Computed values

Nb2W2Al11Zn (Cm), distant pair / r²SCAN / density of states within about 0.4 eV of the Fermi level 0.226 states/eV per atom / interaction energy of the pair (negative for attraction) 0.189 eV
ZrTiS3Se (P3m1) / PBE0 / calculated widest gap near the Fermi level 1.405 eV / calculated gap between filled and empty levels 1.405 eV
Ti2HfCN2 (P3m1), neutral Hf vacancy (V_{Hf}), pure-element reservoirs, 24-atom supercell / GGA-PBE / defect formation energy 4.9 eV
ordered Hf0.5Zr0.5Cl4 (P2) / GGA-PBE / calculated band gap 3.5 eV
Ga2Ta3 (P4/mbm), (100) face, 6.8 Å slab / PET-OMAD-S (machine-learned potential) / surface energy 2.8 J/m2
rock-salt lanthanum antimonide (Fm-3m), (001) face, 19.4 Å slab / GGA-PBE / surface energy 0.5 J/m2
HfAl (P-6m2), (11-20) face, 9.2 Å slab / GGA-PBE / work function 3.2 eV
Fe2Co (Fmmm), (100) face, 4.3 Å slab / GGA-PBE / density of states within about 0.2 eV of the Fermi level 1.317 states/eV per atom / spin polarisation near the Fermi level -77.86 % / largest spin moment on one atom 2.960 μB
indium monosulfide (P6_3/mmc), 2D sheet, 3-layer slab / LDA / cleavage energy 0.2 J/m2
silicon ditelluride, In replacing Si (In_{Si}) in a sheet, 25% In doping / GGA-PBEsol / density of states within about 0.4 eV of the Fermi level 0.463 states/eV per atom
In2AlAs2Sb (Imm2), (100) face, 8.5 Å slab / r²SCAN / ionization energy 5.1 eV
ordered SiTe1.5S0.5 (C2) / mBJ / hole mass (harmonic mean over directions) 0.968 m_e